1. the reaction Ru(dmbd)(CO)3* → Ru(dmbd)(CO)2* + CO* on Ru(0001) precovered with 5.0 O per nm², 1.59 nm² cell, dmbd: 2,3-dimethylbutadiene: harmonic transition-state theory on r2SCAN+rVV10//rev-vdW-DF2 (remark: the same calculation in rev-vdW-DF2 missed its lab check on clean surfaces' barriers; may be too fast, as any rise to the separated fragments isn't counted) log10 of the forward rate coefficient in s⁻¹ at 200 °C 12.0, log10 of the forward rate coefficient in s⁻¹ at 300 °C 12.1, log10 of the forward rate coefficient in s⁻¹ at 400 °C 12.3, log₁₀ of the reaction probability per gas-surface collision at 300 °C, without blocking by the layer 0.0
2. rhodium monosilicide in P2_13, No. 198, V_Si: r²SCAN (remark: this method missed its lab check on diffusion in compounds) diffusion barrier 0.69 eV, activation energy for diffusion (formation + migration), stoichiometric crystal at 300 °C 1.83 eV